V2MoMn(110) slab (No. 216), 10.4 Å thick / DFT (PBEsol) / calculated electronic band gap: 0.0 eV
NbTi3O8 (No. 8) / r2SCAN meta-GGA / a-axis lattice constant: 10.32 Å / b-axis lattice constant: 3.848 Å / unit cell dimension c: 7.691 Å
Zr2Cu2P3 (No. 2), antimony replacing phosphorus (Sb_{P}) (next to 4 Cu and 3 Zr), on 1 of 12 sublattice sites / MACE-MPA-0 (machine-learned potential) / substitution energy E_sub: 1.8 eV
TaRhNiZn (No. 119), titanium replacing tantalum (Ti_{Ta}), on 1 of 8 sublattice sites / r2SCAN+SOC (remark: doubtful: it includes the strain energy of another functional's geometry) / substitution energy E_sub: -0.8 eV
Mn2CoAl (F-43m), Au substituting for Al, 1 in 8 / mBEEF (remark: doubtful: the moment doesn't fit the electron count, so bands are partly filled on this k-mesh) / net spin magnetic moment per cell: 62.11 μB / highest spin magnetic moment among all atomic sites: 3.587 μB
double perovskite Ba2CoReO6 / r2SCAN meta-GGA (remark: not the ground state) / highest spin magnetic moment among all atomic sites: 2.382 μB
In8PCAs6 (No. 38), distant dopant pair / PET-MAD-S 1.6 (machine-learned potential) / pair binding energy (negative = bound): 0.171 eV
ThSe, (110) surface slab, thickness ~10 Å, Y replacing the outermost Th atoms / v2-sregTM / density of states N(E) averaged over approximately E_F ± 0.2 eV: 0.705 states/eV per atom
Ir3Pt (R-3m), (11-20) surface, 5.5 Å film / HSE06 hybrid DFT (remark: doubtful: it includes the strain energy of another functional's geometry) / specific surface energy: 3.0 J/m^2
Sr2Au2PAs(11-20) slab (No. 187), 11.0 Å thick / r2SCAN meta-GGA / calculated direct gap E_g,dir: 0.223 eV
Cu2As2ClF9 (P1), far pair / HSE06+D3(BJ) (remark: not the ground state) / calculated HOMO-LUMO energy gap ΔE_HL: 3.918 eV / net spin magnetic moment per cell: 4 μB / highest spin magnetic moment among all atomic sites: 0.841 μB
SrTi4O8 (No. 166) / r2SCAN+rVV10 / density of states N(E) averaged over approximately E_F ± 0.4 eV: 0.565 states/eV per atom
Pt4S3Se4Te (Cm), neutral Se vacancy (site 1 of 4), 24-atom cell, from the pure elements / rVV10 (remark: doubtful: it relaxed to a cell whose proportions differ from the given one's by over 8%) / formation enthalpy: 1.3 eV
Ba2Au6Ge3 (No. 189) / DFT (PBEsol) / frequency of the lowest Γ-point optical mode (negative values denote imaginary frequencies): 34.78 cm-1
BaSrBiF2 (No. 107), neutral interstitial fluorine (F_{i}), 25-atom simulation cell, with respect to the elemental phases / r2SCAN meta-GGA (remark: doubtful: it includes the strain energy of another functional's geometry) / formation enthalpy: -4.3 eV
BaMoSbO6(11-20) slab (No. 149), 8.1 Å thick / PET-OMAD-S (machine-learned potential) / specific surface energy: 0.4 J/m^2
SrCuBiSe3 (No. 2), neutral xenon in an interstitial position (Xe_{i}), 36-atom supercell / N12 / calculated largest energy gap near the Fermi level: 0.601 eV / calculated HOMO-LUMO energy gap ΔE_HL: 0.601 eV
Bi2Te2O (C2/m) / rev-vdW-DF2 / Voigt–Reuss–Hill shear modulus: 15.71 GPa / polycrystalline Young's modulus (Hill): 40.97 GPa / ν_H: 0.304
Zr2Se3Te (No. 12) / vdW-DF-C09 / calculated electronic band gap: 0.0 eV
RbAuS2O8 (No. 2), neutral oxygen vacancy defect (Vac_{O}) (site 1 of 4), 36-atom simulation cell, with respect to the elemental phases / r2SCAN meta-GGA / formation enthalpy: 1.4 eV
NaMg7C12 (P-1), far pair / DFT (PBEsol) / pair binding energy (negative = bound): -0.220 eV
Pt5S4Se6 (No. 156), neutral selenium-on-platinum antisite (Se_{Pt}) (site 2 of 5), 60-atom simulation cell, with respect to the elemental phases / r2SCAN+rVV10 / formation enthalpy: 2.1 eV
AuCu2InS4 (No. 121), neutral copper vacancy defect (Vac_{Cu}), 32-atom simulation cell, with respect to the elemental phases / rev-vdW-DF2 (remark: doubtful: it includes the strain energy of another functional's geometry) / formation enthalpy: 1.5 eV
PdS (P42/mmc), (101) surface, 9.1 Å film / TASK / calculated electronic band gap: 0.6 eV; vs experiment: PdS (P42/m): band gap 1.6 eV (approximate, n-type)